According to harmonic transition-state theory on optB88-vdW//rev-vdW-DF2, the ring opening of adsorbed cyclo[SiSiSi] to adsorbed SiSiSi on Ru(10-15) (remark: the same calculation in rev-vdW-DF2 missed its lab check on barriers; an adsorbate's atoms are at most weakly bonded to each other) has a log10 of the forward rate constant in s⁻¹ (200 °C) of 3.3, a log10 of the forward rate constant in s⁻¹ (300 °C) of 5.0, a log10 of the forward rate constant in s⁻¹ (400 °C) of 6.1 and a log10 of the backward rate constant in s⁻¹ (300 °C) of -2.5.